Computed values

1. amorphous Ga-Zn-O with Ga:Zn = 1:5, O atom (bonded to 4 Zn at 1.96 to 2.03 Å) (the highest in coupling of 3 such), quenched structure 7, no defects: LAK on r2SCAN geometries (remark: such values missed their lab check; a learned potential made the glass) ¹⁷O quadrupolar coupling constant C_Q -2.25 MHz
2. amorphous In-Zn-O with In:Zn = 2:1, O atom (bonded to 2 In and 2 Zn; 3.81 Å from the defect) at an O vacancy holding two H (charge +2; as one H on metal and a hydroxyl; the missing O was bonded to 4 In; nearest metals In at 2.1 Å, In at 2.3 Å, In at 2.3 Å, In at 2.7 Å and Zn at 3.7 Å): LAK on r2SCAN geometries (remark: such values missed their lab check; a learned potential made the glass; the sign means little, as η is near 1) ¹⁷O quadrupolar coupling constant C_Q -2.22 MHz
3. amorphous In-Ga-O with In:Ga = 2:1, O atom (bonded to 3 In and 1 Ga; to 2 In and 1 Ga without the defect; 3.25 Å from the defect) at an O vacancy holding one H (charge -1; as H on metal; the missing O was bonded to 2 In and 1 Ga; nearest metals Ga at 1.6 Å, In at 1.9 Å, In at 2.4 Å, In at 3.1 Å and Ga at 3.1 Å): HSE06 on r2SCAN geometries (remark: such values missed their lab check; a learned potential made the glass; metals trap two of the electrons, and in HSE06 such forms are almost never as stable as charge +1) ¹⁷O quadrupolar coupling constant C_Q 3.09 MHz
4. amorphous Ga-Zn-O with Ga:Zn = 2:1, O atom (bonded to 2 Ga and 1 Zn; 3.64 Å from the defect) at an O vacancy holding one H (charge +1; as H on metal; the missing O was bonded to 2 Ga and 1 Zn; nearest metals Ga at 1.7 Å, Zn at 2.0 Å, Ga at 2.5 Å, Zn at 2.9 Å and Ga at 3.1 Å): LAK on r2SCAN geometries (remark: such values missed their lab check; a learned potential made the glass; includes a lasting rearrangement of the glass) ¹⁷O quadrupolar coupling constant C_Q 5.72 MHz
5. amorphous In-Ga-O with In:Ga = 3:1, O atom (bonded to 3 In; 3.07 Å from the defect) at an O vacancy with one H 3.7 Å away (charge -1; as H on metal; the missing O was bonded to 2 In and 1 Ga; the metals nearest to the vacant site are In at 2.0 Å, In at 2.0 Å, In at 3.4 Å, In at 3.4 Å and In at 3.5 Å): r2SCAN (remark: such values missed their lab check; a learned potential made the glass; metals trap two of the electrons, and in HSE06 such forms are almost never as stable as charge +1) ¹⁷O quadrupolar coupling constant C_Q 5.43 MHz, quadrupole asymmetry parameter η 0.10
6. amorphous In-Ga-O with In:Ga = 1:1, O atom (bonded to 1 In and 2 Ga; 3.84 Å from the defect) at an O vacancy holding one H (charge -1; as H on metal; the missing O was bonded to 2 In and 1 Ga; nearest metals Ga at 1.9 Å, In at 2.3 Å, In at 2.5 Å, In at 3.6 Å and Ga at 3.7 Å): r2SCAN (remark: such values missed their lab check; a learned potential made the glass; it may ionize in a larger cell; metals trap two of the electrons, and in HSE06 such forms are almost never as stable as charge +1) ¹⁷O quadrupolar coupling constant C_Q 4.58 MHz, quadrupole asymmetry parameter η 0.79
7. non-crystalline In₂O₃, O atom (bonded to 4 In; 2.66 Å from the defect) at interstitial H (charge -1; as H on metal; nearest metals In at 1.9 Å, In at 2.1 Å, In at 2.9 Å, In at 3.3 Å and In at 3.4 Å): r2SCAN (remark: such values missed their lab check; a learned potential made the glass; usually not the lowest form at this charge) ¹⁷O quadrupolar coupling constant C_Q 2.00 MHz, quadrupole asymmetry parameter η 0.56
8. amorphous Ga-Zn-O with Ga:Zn = 5:1, O atom (bonded to 2 Ga and 1 Zn; 3.84 Å from the defect) at an O vacancy holding two H (charge +2; as one H on metal and a hydroxyl; the missing O was bonded to 3 Ga; nearest metals Ga at 1.8 Å, Ga at 2.0 Å, Ga at 2.2 Å, Ga at 3.1 Å and Zn at 3.6 Å): r2SCAN (remark: such values missed their lab check; a learned potential made the glass) ¹⁷O quadrupolar coupling constant C_Q 5.32 MHz, quadrupole asymmetry parameter η 0.39
9. amorphous In-Zn-O with In:Zn = 5:1, O atom (bonded to 2 In and 1 Zn at 1.92 to 2.09 Å), quenched structure 6, no defects: r2SCAN with semicore states (remark: such values missed their lab check; a learned potential made the glass) ¹⁷O quadrupolar coupling constant C_Q 4.67 MHz
10. amorphous phase of In-Ga-Zn-O with 2:3:1 cation stoichiometry, O atom (bonded to 1 In and 2 Ga; 3.93 Å from the defect) at an O vacancy (charge +2; the missing O was bonded to 3 In; nearest metals In at 2.2 Å, In at 2.4 Å, In at 2.7 Å, Ga at 2.8 Å and Zn at 3.3 Å): HSE06 on r2SCAN geometries (remark: such values missed their lab check; a learned potential made the glass; the sign means little, as η is near 1) ¹⁷O quadrupolar coupling constant C_Q -5.84 MHz
11. non-crystalline Ga₂O₃, O atom (neighbours Ga at 1.85 Å (which has 4 O), Ga at 1.91 Å (3 O), Ga at 1.92 Å (4 O); 2.61 Å from the defect) at interstitial H (charge -1; as H on metal; nearest metals Ga at 1.5 Å, Ga at 2.2 Å, Ga at 2.7 Å, Ga at 2.8 Å and Ga at 2.9 Å): LAK on r2SCAN geometries (remark: such values missed their lab check; a learned potential made the glass; usually not the lowest form at this charge) ¹⁷O quadrupolar coupling constant C_Q 5.53 MHz, quadrupole asymmetry parameter η 0.65
12. amorphous phase of In-Ga-Zn-O with 4:2:3 cation stoichiometry, O atom (bonded to 3 In; 2.94 Å from the defect) at an O vacancy holding one H (charge -1; as H on metal; the missing O was bonded to 2 In and 1 Ga; nearest metals In at 1.8 Å, In at 1.8 Å, Ga at 2.1 Å, In at 3.1 Å and Ga at 3.2 Å): LAK on r2SCAN geometries (remark: such values missed their lab check; a learned potential made the glass; it may ionize in a larger cell; metals trap two of the electrons, and in HSE06 such forms are almost never as stable as charge +1) ¹⁷O quadrupolar coupling constant C_Q 4.68 MHz
13. amorphous phase of In-Ga-Zn-O with 3:2:1 cation stoichiometry, O atom (bonded to 2 In and 2 Ga at 2.00 to 2.28 Å), quenched structure 8, no defects: LAK on r2SCAN geometries (remark: such values missed their lab check; a learned potential made the glass) ¹⁷O quadrupolar coupling constant C_Q -2.43 MHz
14. amorphous In-Ga-Zn oxide (In:Ga:Zn = 10:1:1), O atom (bonded to 3 In; to 4 In without the defect; 3.85 Å from the defect) at an O vacancy with one H 2.3 Å away (charge -1; as H on metal; the missing O was bonded to 3 In; the metals nearest to the vacant site are In at 1.5 Å, In at 1.9 Å, In at 2.3 Å, In at 3.1 Å and In at 3.5 Å): HSE06 on r2SCAN geometries (remark: such values missed their lab check; a learned potential made the glass; it may ionize in a larger cell; metals trap two of the electrons, and in HSE06 such forms are almost never as stable as charge +1) ¹⁷O quadrupolar coupling constant C_Q 4.48 MHz
15. amorphous phase of In-Ga-Zn-O with 1:1:4 cation stoichiometry, O atom (bonded to 1 Ga and 2 Zn at 1.79 to 1.95 Å), quenched structure 6, no defects: LAK on r2SCAN geometries (remark: such values missed their lab check; a learned potential made the glass) ¹⁷O quadrupolar coupling constant C_Q 4.56 MHz
16. amorphous phase of In-Ga-Zn-O with 1:4:1 cation stoichiometry, O atom (bonded to 2 In and 2 Zn; 2.68 Å from the defect) at interstitial H (charge -1; as a hydroxyl; nearest metals Ga at 2.4 Å, In at 2.4 Å, Ga at 2.5 Å, Zn at 2.6 Å and Ga at 2.7 Å): LAK on r2SCAN geometries (remark: such values missed their lab check; a learned potential made the glass; metals trap two of the electrons, and in HSE06 such forms are almost never as stable as charge +1) ¹⁷O quadrupolar coupling constant C_Q 1.91 MHz